First-principles data

| crystal | space group | system | functional | remark | result |
|---|---|---|---|---|---|
| monoclinic ZrO2 | - | Ru dopant on a Zr site, charge -2, atom: O with 3 Zr at 2.12 to 2.24 Å and 1 Ru at 2.34 Å, 2.3 Å from the defect | r2SCAN ΔSCF | such values missed their lab check | core-level O 1s binding-energy shift (relative to the same site in the perfect crystal) -0.81 eV; core-level O 1s binding-energy shift (relative to the mean over O's sites in the perfect crystal) -0.59 eV; initial-state part of the O 1s shift (relative to the same site in the perfect crystal) -0.60 eV; final-state (screening) part of the O 1s shift (relative to the same site in the perfect crystal) -0.21 eV |
| amorphous InGaZnO4 with 6.9 OH per nm² | - | O atom (bonded to C, and to Ga of the surface; accepting an H bond from O) of intact adsorbed hexafluoroacetylacetone (enol), coverage 0.86 per nm² | HSE06 ΔSCF on r2SCAN+rVV10 geometries | not checked against measurements; one small patch, and a learned potential made the glass; the surface is metastable, as it has a lower form; at best metastable, as a reacted form is lower; a bond of the surface opens | core-level O 1s binding-energy shift (relative to O bonded to C in gaseous Hhfac) -2.01 eV |
| model 2 of an amorphous HfO2 film on amorphous SiO2 | - | O atom (bonded to 4 Hf at 2.02 to 2.50 Å; 4.2 Å into the amorphous HfO2 from the interface) in a stack | PBEsol ΔSCF on HSE06 geometries | atoms' shifts narrowly missed their lab check; one small model of the interface | core-level O 1s binding-energy shift (relative to the mean line inside the amorphous HfO2) 0.37 eV; initial-state part of the O 1s shift (relative to the mean line inside the amorphous HfO2) 0.44 eV; final-state (screening) part of the O 1s shift (relative to the mean line inside the amorphous HfO2) -0.07 eV |
| a-SiO2 functionalized with OH at 4.1 groups/nm² | - | O atom (in C3H9OSi; bonded to C and Si; accepting an H bond from O) of the adsorbed product of the step O-H* + SiMe3(OMe) → O-SiMe2(OMe)* + CH4, at a coverage of 0.69/nm² | r2SCAN ΔSCF on r2SCAN+rVV10 geometries | not checked against measurements; one small patch, and a learned potential made the glass; the surface is metastable, as it has a lower form; the product may have lower forms | core-level O 1s binding-energy shift (relative to O bonded to C and Si in gaseous SiMe3(OMe)) 0.68 eV; initial-state part of the O 1s shift (relative to O bonded to C and Si in gaseous SiMe3(OMe)) 1.45 eV; final-state (screening) part of the O 1s shift (relative to O bonded to C and Si in gaseous SiMe3(OMe)) -0.77 eV |
| silicon (100) surface (2×1) whose dimers each carry one hydrogen atom and one NH2 group, with all the groups on the same side of the row | - | O atom (in Cl2MoO; bonded to Mo) of reacted MoO2Cl2 (split into Cl2MoO (on N) and O (on Si)), at a coverage of 0.85/nm² | PBEsol ΔSCF on r2SCAN+rVV10 geometries | not checked against measurements; other products may be lower | core-level O 1s binding-energy shift (relative to O bonded to Mo in gaseous MoO2Cl2) -3.34 eV |
| (001) silicon with Hf0.5Zr0.5O2 over an interlayer of SiO2 | - | O atom (bonded to 2 Si at 1.60 to 1.64 Å with an angle of 140°; 3.5 Å from the defect's centre; 0.8 Å into the amorphous SiO2 from the Si/SiO2 interface at the channel's lower face) at a Si dangling bond (backed by three Si) (charge 0; spin moment 1 μB; 0.7 Å into the Si from the Si/SiO2 interface at the channel's lower face) in a stack | HSE06 ΔSCF | atoms' shifts narrowly missed their lab check; one small model of the interface; the mean of any spin-split line | core-level O 1s binding-energy shift (relative to the mean line inside the amorphous SiO2 on the channel's upper face without the defect) -0.79 eV |
| non-crystalline Al2O3 layer over a non-crystalline In3GaZn2O8 underlayer | - | O atom (bonded to 1 Sn at 2.11 Å and 2 In at 2.15 to 2.22 Å; bonded to the added Sn; 6.7 Å into the amorphous In3GaZn2O8 from the interface) at Sn on In's site with added H (charge +2; 7.1 Å into the amorphous In3GaZn2O8 from the interface) in a stack | r2SCAN ΔSCF on HSE06 geometries | atoms' shifts narrowly missed their lab check; one small model of the interface | core-level O 1s binding-energy shift (relative to the mean line inside the amorphous In3GaZn2O8 without the defect) 0.76 eV |
| Ir(111) surface with a 1/4 ML (2×2) oxygen overlayer in fcc hollow sites | - | O atom (bonded to C; accepting an H bond from O) of intact adsorbed acetylacetone (enol), at a coverage of 0.98/nm² | r2SCAN ΔSCF on r2SCAN+rVV10 geometries | not checked against measurements; a bond of the surface opens | core-level O 1s binding-energy shift (relative to O bonded to C in gaseous Hacac, after adding the adsorbate-free surface's work function) -0.96 eV; initial-state part of the O 1s shift (relative to O bonded to C in gaseous Hacac, after adding the adsorbate-free surface's work function) 1.35 eV; final-state (screening) part of the O 1s shift (relative to O bonded to C in gaseous Hacac, after adding the adsorbate-free surface's work function) -2.31 eV |
| GeO2-on-germanium system with (110) substrate orientation | - | O atom (bonded to 2 Ge at 1.74 to 1.79 Å with an angle of 132°; 0.1 Å into the amorphous GeO2 from the interface) in a stack | r2SCAN ΔSCF on HSE06 geometries | atoms' shifts narrowly missed their lab check; one small model of the interface | core-level O 1s binding-energy shift (relative to the mean line inside the amorphous GeO2) -0.79 eV |
| a-InGaZnO (In:Ga:Zn = 2:1:1) | - | O atom (of a hydroxyl; neighbours Ga at 2.02 Å (which has 3 O), In at 2.19 Å (5 O), In at 2.29 Å (7 O); H at 1.043 Å; 1.04 Å from the defect) at interstitial H (charge -1; as a hydroxyl; nearest metals Ga at 2.4 Å, In at 2.7 Å, In at 2.7 Å, In at 2.8 Å and In at 2.8 Å) | r2SCAN ΔSCF | a learned potential made the glass; metals trap two of the electrons, and in HSE06 such forms are almost never as stable as charge +1; without the cell's charged background, about 0.2 eV higher per unit of positive charge | core-level O 1s binding-energy shift (relative to its element's mean in the defect-free film) 0.60 eV |
| HfO2/SiO2 on Si(001) (model 2) | - | O atom (bonded to 2 Si at 1.61 to 1.72 Å with an angle of 159°; 1.7 Å from the defect's centre; 0.1 Å into the amorphous SiO2 from the Si/SiO2 interface at the channel's upper face) at a Si dangling bond (backed by two Si and one O) (charge -1; 0.2 Å into the Si from the Si/SiO2 interface at the channel's upper face) in a stack | r2SCAN ΔSCF on HSE06 geometries | atoms' shifts narrowly missed their lab check; one small model of the interface | core-level O 1s binding-energy shift (relative to the same atom without the defect) -1.06 eV |
| m-HfO2 | - | Ni in an interstitial position, charge 0, atom: O with 1 Ni at 1.87 Å and 3 Hf at 2.09 to 2.21 Å, 1.9 Å from the defect | PBEsol ΔSCF on r2SCAN geometries | such values missed their lab check | core-level O 1s binding-energy shift (relative to the same site in the perfect crystal) 0.78 eV; core-level O 1s binding-energy shift (relative to the mean over O's sites in the perfect crystal) 0.54 eV |
| a-InGaZnO (In:Ga:Zn = 1:3:6) | - | O atom (neighbours Ga at 1.84 Å (which has 4 O), Ga at 1.87 Å (4 O), Zn at 2.01 Å (5 O)), melt-quench model no. 1, without defects | HSE06 ΔSCF on r2SCAN geometries | not checked against measurements; a learned potential made the glass | core-level O 1s binding-energy shift (relative to its element's mean in the defect-free film) 0.30 eV |
| pristine molybdenum (110) substrate | - | O atom (bonded to 3 Mo of the surface) of the adsorbed product of the step OMe* → O* + CH3* (earlier: OMe is adsorbed alone), at a coverage of 0.89/nm² | RPBE ΔSCF on r2SCAN+rVV10 geometries | not checked against measurements; the product may have lower forms | core-level O 1s binding-energy shift (relative to O bonded to H and C in gaseous MeOH, after adding the adsorbate-free surface's work function) -4.30 eV |
| non-crystalline In-Ga oxide of metal composition In:Ga = 1:1 | - | O atom (of a hydroxyl; neighbours Ga at 1.89 Å (which has 4 O), In at 2.28 Å (6 O); H at 0.971 Å; 0.97 Å from the defect) at an O vacancy holding two H (charge +2; as one H on metal and a hydroxyl; the missing O was bonded to 1 In and 2 Ga; nearest metals Ga at 1.8 Å, Ga at 1.9 Å, In at 2.4 Å, Ga at 3.4 Å and In at 3.8 Å) | HSE06 ΔSCF on r2SCAN geometries | a learned potential made the glass; without the cell's charged background, about 0.2 eV higher per unit of positive charge | core-level O 1s binding-energy shift (relative to its element's mean in the defect-free film) 1.39 eV |
| SiO2-on-silicon system with (111) substrate orientation | - | O atom (bonded to 2 Si at 1.59 to 1.78 Å with an angle of 120°; 2.3 Å from the defect's centre; 5.8 Å into the amorphous SiO2 from the interface) at interstitial H (charge -1; 6.0 Å into the amorphous SiO2 from the interface) in a stack | HSE06 ΔSCF | atoms' shifts narrowly missed their lab check; one small model of the interface | core-level O 1s binding-energy shift (relative to the mean line inside the amorphous SiO2 without the defect) -2.55 eV |
| non-crystalline In-Ga oxide of metal composition In:Ga = 1:2 | - | O atom (of a hydroxyl; neighbours Ga at 1.89 Å (which has 5 O), In at 2.22 Å (6 O); H at 0.995 Å; 0.99 Å from the defect) at interstitial H (charge +1; as a hydroxyl; nearest metals Ga at 2.4 Å, Ga at 2.5 Å, In at 2.6 Å, In at 2.9 Å and In at 3.1 Å) | r2SCAN ΔSCF | a learned potential made the glass; without the cell's charged background, about 0.2 eV higher per unit of positive charge | core-level O 1s binding-energy shift (relative to its element's mean in the defect-free film) 0.61 eV |
| a-InGaZnO (In:Ga:Zn = 2:1:3) | - | O atom (neighbours Zn at 1.94 Å (which has 4 O), Zn at 2.03 Å (4 O), In at 2.10 Å (6 O), Zn at 2.13 Å (4 O)), melt-quench model no. 2, without defects | HSE06 ΔSCF on r2SCAN geometries | not checked against measurements; a learned potential made the glass | core-level O 1s binding-energy shift (relative to its element's mean in the defect-free film) 0.03 eV |
| rutile SnO2 | P42/mnm | vacancy-N pair (V_O–N_O), charge +1, atom: O with 3 Sn at 2.04 to 2.10 Å, 2.8 Å from the defect | r2SCAN ΔSCF | such values missed their lab check | core-level O 1s binding-energy shift (relative to the perfect crystal) 0.60 eV; initial-state part of the O 1s shift (relative to the perfect crystal) 0.73 eV; final-state (screening) part of the O 1s shift (relative to the perfect crystal) -0.13 eV |
| clean (110) surface of RuAl | - | O atom (in CO; bonded to C) of reacted Co(CO)3(NO) (split into C2CoNO3 (on Al and Ru) and CO (on Ru)), at a coverage of 1.00/nm² | r2SCAN ΔSCF on r2SCAN+rVV10 geometries | not checked against measurements; other products may be lower | core-level O 1s binding-energy shift (relative to O bonded to C in gaseous Co(CO)3(NO), after adding the adsorbate-free surface's work function) -3.64 eV; initial-state part of the O 1s shift (relative to O bonded to C in gaseous Co(CO)3(NO), after adding the adsorbate-free surface's work function) -1.03 eV; final-state (screening) part of the O 1s shift (relative to O bonded to C in gaseous Co(CO)3(NO), after adding the adsorbate-free surface's work function) -2.61 eV |
| a-InGaZnO (In:Ga:Zn = 1:1:2) | - | O atom (neighbours Zn at 1.88 Å (which has 3 O), Zn at 2.09 Å (4 O), In at 2.13 Å (5 O), In at 2.26 Å (6 O); 2.23 Å from the defect) at an O vacancy (charge +2; the missing O was bonded to 1 Ga and 2 Zn; nearest metals Zn at 1.9 Å, Zn at 2.1 Å, Ga at 2.6 Å, Ga at 3.1 Å and Zn at 3.2 Å) | HSE06 ΔSCF on r2SCAN geometries | not checked against measurements; a learned potential made the glass; without the cell's charged background, about 0.2 eV higher per unit of positive charge | core-level O 1s binding-energy shift (relative to its element's mean in the defect-free film) 0.06 eV |
| amorphous layers of HfO2 and SiO2 between TiN(001) contacts with 1.7 × 10¹⁴ cm⁻² of additional oxygen | - | added O atom (bonded to 6 Ti at 2.14 to 2.23 Å; 4.2 Å into the electrode from the electrode's outer plane against the amorphous HfO2) at O on N's site (4.2 Å into the electrode from the electrode's outer plane against the amorphous HfO2) in a stack | PBEsol ΔSCF on r2SCAN geometries | atoms' shifts narrowly missed their lab check; one small model of the interface; the shift's zero is unsure by a few tenths of an eV; includes this model's interface dipole | core-level O 1s binding-energy shift (relative to the mean line 3 to 5.5 Å from the metal in the amorphous HfO2 without the defect) 0.24 eV; initial-state part of the O 1s shift (relative to the mean line 3 to 5.5 Å from the metal in the amorphous HfO2 without the defect) 1.03 eV; final-state (screening) part of the O 1s shift (relative to the mean line 3 to 5.5 Å from the metal in the amorphous HfO2 without the defect) -0.79 eV |
| hydroxyl-covered (0001) face of alpha-Al2O3 bearing 15.3 bridged OH groups per square nanometre | - | O atom (in a molecule with no bond to the surface; bonded to H and C; accepting 2 H bonds from O, donating an H bond to O) of intact adsorbed iPrOH, at a coverage of 0.73/nm² | HSE06 ΔSCF on r2SCAN+rVV10 geometries | not checked against measurements | core-level O 1s binding-energy shift (relative to O bonded to H and C in gaseous iPrOH) -1.97 eV |
| B1 MgO | - | Al dopant on a Mg site, charge +1, atom: O with 1 Al at 1.97 Å and 5 Mg at 2.11 to 2.26 Å, 2.0 Å from the defect | PBEsol ΔSCF on r2SCAN geometries | such values missed their lab check | core-level O 1s binding-energy shift (relative to the perfect crystal) 0.73 eV |
| model 2 of an amorphous SiO2 film on amorphous InGaZnO4 | - | O atom (bonded to 1 Si at 1.61 Å, 1 Zn at 1.96 Å and 1 In at 2.31 Å; 0.1 Å into the amorphous SiO2 from the interface) in a stack | PBEsol ΔSCF on HSE06 geometries | atoms' shifts narrowly missed their lab check; one small model of the interface; includes this model's interface dipole | core-level O 1s binding-energy shift (relative to the mean line inside the amorphous InGaZnO4) 0.29 eV; initial-state part of the O 1s shift (relative to the mean line inside the amorphous InGaZnO4) -0.50 eV; final-state (screening) part of the O 1s shift (relative to the mean line inside the amorphous InGaZnO4) 0.79 eV |
| a-InGaZnO (In:Ga:Zn = 1:3:2) | - | O atom (of a hydroxyl; neighbours Ga at 2.05 Å (which has 5 O), Zn at 2.09 Å (4 O), Zn at 2.30 Å (5 O); H at 0.971 Å; 0.97 Å from the defect) at interstitial H (charge -1; as a hydroxyl; nearest metals Zn at 2.4 Å, Zn at 2.5 Å, Ga at 2.5 Å, Zn at 2.8 Å and In at 3.1 Å) | HSE06 ΔSCF on r2SCAN geometries | a learned potential made the glass; metals trap two of the electrons, and in HSE06 such forms are almost never as stable as charge +1; includes a lasting rearrangement of the glass; without the cell's charged background, about 0.2 eV higher per unit of positive charge | core-level O 1s binding-energy shift (relative to its element's mean in the defect-free film) 1.02 eV |
| amorphous In-Ga-Zn oxide (In:Ga:Zn = 2:3:1) | - | O atom (neighbours Ga at 1.88 Å (which has 5 O), Zn at 1.90 Å (4 O), In at 2.27 Å (5 O), Zn at 2.28 Å (5 O)), defect-free, quenched sample 1 | r2SCAN ΔSCF | not checked against measurements; a learned potential made the glass | core-level O 1s binding-energy shift (relative to its element's mean in the defect-free film) -0.10 eV |
| amorphous ZrO2 on amorphous SiO2 | - | O atom (bonded to 2 Zr at 1.93 to 1.94 Å with an angle of 157°; 1.2 Å into the amorphous ZrO2 from the interface) in a stack | r2SCAN ΔSCF on HSE06 geometries | atoms' shifts narrowly missed their lab check; one small model of the interface | core-level O 1s binding-energy shift (relative to the mean line inside the amorphous ZrO2) -0.40 eV |
| 4H-SiC(0001), with one H on each top Si atom | - | O atom (in OH; bonded to H, and to Si of the surface) of reacted atomic O (turned into OH (with H from the slab, on Si)), coverage 1.02 per nm² | r2SCAN ΔSCF on r2SCAN+rVV10 geometries | not checked against measurements; other products may be lower | core-level O 1s binding-energy shift (relative to O bonded to 2 H in gaseous H2O) -2.55 eV; initial-state part of the O 1s shift (relative to O bonded to 2 H in gaseous H2O) 0.49 eV; final-state (screening) part of the O 1s shift (relative to O bonded to 2 H in gaseous H2O) -3.04 eV |